Calculated properties

- the product complex of the gas-phase ligand exchange NiH(tmeda)Cl + AlH3 → NiH2(tmeda) + AlH2Cl, triplet; tmeda: tetramethylethylenediamine: ωB97X-V d(Ni–Cl) for the bond broken by the reaction 3.55 angstrom, Ni-Cl Mayer bond order (bond broken by the reaction) 0.03, d(Al–H) for the bond broken by the reaction 1.69 angstrom, Al-H Mayer bond order (bond broken by the reaction) 0.64, distance between the Ni and H atoms that become bonded in the reaction 1.78 angstrom, Mayer bond index of the Ni-H bond that the reaction creates 0.31
- saddle point for the gas-phase NiCl2 + GeH4 → NiHCl + GeH3Cl ligand-exchange reaction, triplet path: ωB97X-D3(BJ) distance between the Ni and Cl atoms of the bond being broken 2.24 angstrom, Ni–Cl Mayer BO (bond being broken) 0.63, distance between the Ge and H atoms of the bond being broken 1.90 angstrom, Ge–H Mayer BO (bond being broken) 0.36, forming Ni–H bond length 1.58 angstrom, Mayer bond order of the incipient Ni···H bond 0.59
- gas-phase ligand exchange NiCl2 + SiH3N(CH3)2 → Ni(N(CH3)2)Cl + SiH3Cl: ωB97X-D3(BJ) first reactant's reacting Ni–Cl bond length 2.07 angstrom, Mayer's bond order for the reacting nickel-chlorine bond in the first-listed reactant 1.15, Hirshfeld stockholder charge of the first reactant's nickel atom 0.41 e, r(Si-N) for the reacting bond of reactant 2 1.72 angstrom, Si–N Mayer bond order in the second reactant (reacting bond) 1.11, Hirshfeld atomic charge q(Si) in the second reactant 0.34 e